At the LDA on r2SCAN+rVV10 geometries level, the 180° domain boundary on (101̄0) in wurtzite SiC (m-plane IDB*, -4% basal-plane biaxial strain) (remark: not checked against measurements; the path didn't fully converge) shows a barrier to domain-wall propagation by one step, whole wall moving together of 1223.0 mJ/m².
According to CCSD(T)//ωB97X-D3(BJ), the formation of the SeCl⁺/H⁻ ion pair in electron collisions with free SeHCl molecules (remark: not checked against measurements) has a thermodynamic threshold (T = 0 K) of 11.62 eV.
According to r2SCAN meta-GGA, fluorine incorporated in place of oxygen in the amorphous Ga₂O₃ network (O site, originally CN = 3 with r(O–Ga) = 1.82, 1.91, 1.95 Å, EC − EF = 0, w.r.t. ½F₂ and ½O₂) (remark: a learned potential made the glass; not checked against measurements; one site in one model) has an E_f (q = +1) of -0.55 eV.
According to r2SCAN+rVV10, hydroxylated anatase TiO2(001), with 4.7 terminal OH per nm², after adsorbing 0.8 HCl per nm² (1.28 nm² cell) (remark: a rebuilt layer, which a real surface needn't reach) has a broken back-bond count per simulation cell of 1.
At the HSE06 on r2SCAN+rVV10 geometries level, polar o-ZrO₂ with 6.25% of the cations replaced by Ce ((111) film, +3% biaxial strain, Zr₃₀Ce₂O₆₄ SQS cell, homogeneous polarization switching via Pbcm with O crossing the cation planes) (remark: not checked against measurements) shows an energy barrier for polarization reversal of 191.7 meV per formula unit.
According to HSE06 hybrid DFT, an O atom (bonded to 2 Zr at 2.03 to 2.10 Å and 1 Hf at 2.15 Å; 5.8 Å into the orthorhombic Hf0.5Zr0.5O2 from the interface) in a stack of orthorhombic Hf₀.₅Zr₀.₅O₂(100) film on an amorphous SiO₂ substrate (remark: one small model of the interface; the alloy is an ordered stand-in) has an IAO partial charge on O in the ground state of -0.78 e.
According to HSE06 at r2SCAN's lattice, B replacing Si (B_Si) in beta-Si₃N₄ (space group #176) (defect charge 0, Cs point symmetry) has an average distance between the defect B and its 3 neighbouring N atoms in a supercell of 84 lattice sites sampled at a single k-point of 1.577 Å.
According to RPBE//r2SCAN+rVV10, the reaction GaH(g) + H* → GaH2* (insertion in a surface bond) at a surface N atom on H-terminated GaN(0001̄) (H coverage of 3/4 monolayer, surface supercell of 1.05 nm²) (remark: not checked against measurements) has a reactant adsorption energy (negative if bound) of -0.81 eV and a ΔE_rxn from the separated reactants to the product of -0.87 eV.
At the ωB97X-D3(BJ) level, the transition state of the gas-phase protolysis Ir(EtCp)(cod) + N2H4 → Ir(NH2NH)(cod) + EtCpH (singlet path; EtCpH: 1-ethylcyclopentadiene, cod: 1,5-cyclooctadiene) shows an Ir···C separation in the bond undergoing cleavage of 2.26 Å, a Mayer bond order for the Ir-C bond being cleaved of 0.94, a H···N separation in the bond undergoing cleavage of 1.55 Å, a Mayer bond order for the H-N bond being cleaved of 0.21, a d(Ir–N) of the forming bond of 2.05 Å and an Ir–N Mayer bond order (forming bond) of 0.75.
At the transition-state theory on optB88-vdW//r2SCAN+rVV10 level, the reaction Mo(NMe2)4 → C8H23MoN4* + H* (by C-H scission, on the surface's metal atoms; Mo(NMe2)4 = tetrakis(dimethylamido)molybdenum) at a full inhibitor layer of bis(dimethylamino)dimethylsilane (bound by SiMe2(NMe2)2 → SiC4H12N* + C2H6N*; 1.1 per nm²), less one molecule per cell, on bare TiN(100) (1.78 nm² cell, gas at 10 Pa) (remark: not checked against measurements; with estimated vibrations) shows an Arrhenius Ea of the reaction from the adsorbed state at 250 °C of 2.27 eV, a log10 of the forward rate constant from the adsorbed state (s⁻¹) at 250 °C of -8.7, a log10 kr (reverse reaction, kr in s⁻¹) at 250 °C of -5.1 and a log10 γ (γ = reaction probability per collision) at 250 °C of -4.5.
According to r2SCAN+rVV10//rev-vdW-DF2, CO₂ on O/Ru(0001) at an O precoverage of 9.8 atoms/nm² (A = 1.02 nm²) (remark: the same calculation in rev-vdW-DF2 missed its lab check on clean surfaces; it binds differently on the clean surface) has an E_ads − E_ads(clean surface), positive if weaker of 0.45 eV.
According to PBE0-D3(BJ), gaseous TiH2 has a Ti-H bond distance, center to ligand of 1.756 Å, a q(Ti) of the central atom, IAO of 0.82 e and a net atomic charge of the central titanium atom by Bader partitioning of 1.18 e.
According to rev-vdW-DF2//r2SCAN+rVV10, the etch step *Al + *OH + HF(g) + NH3(g) → *Al-F + H2O(g) + NH3(g) (HF turning OH into H2O, with NH3 as the proton's relay) on hydroxylated α-Al2O3(0001), with 15.3 bridging OH per nm² (1.37 nm² cell) (remark: not checked against measurements; a better way to the gas may need less; a lower path may exist; a surface atom is also pulled from its site) has a maximum energy climb along the path through desorption, from any state to a later one of 2.64 eV.
At the HSE06//r2SCAN+rVV10 level, fluorinated m-HfO₂ (001) surface, bridging F density 7.6 nm⁻², following replacement of 0.9 O nm⁻² at 2 F per O (cell area 1.05 nm²) (remark: a rebuilt layer, which a real surface needn't reach; the starting surface has a lower form) shows a valence band edge of the slab, referenced to the vacuum level of -9.14 eV and a conduction band edge position of the slab vs. vacuum of -3.21 eV.
According to r2SCAN-D4//ωB97X-D3(BJ), gaseous CH2OMe (name: methoxymethyl radical) (remark: not checked against measurements) has a vertical ionization energy of 7.79 eV, an adiabatic electron affinity including structural rearrangement of the anion of 1.72 eV and a vertical photodetachment energy of the anion in its rearranged form of 1.65 eV.
According to r2SCAN molecular dynamics, the recoil ejection of SiCl3 from the surface of H-covered Si(111) (one H on each first-layer Si) after incorporating 2.6 HCl units per nm² of surface (one run with SiCl₃ recoiling as a unit at an initial 4.052 eV along the outward normal, bound to the surface by 1 Si–Si bond, its Si starting 0.82 Å below the uppermost atom, 1.15 nm² supercell at 0 K) has an increase in potential energy at t = 22.79 fs of 0.54 eV, an increase in potential energy at t = 46.99 fs of 1.35 eV, an increase in potential energy at t = 77.79 fs of 2.43 eV and an increase in potential energy at t = 123.99 fs of 3.37 eV.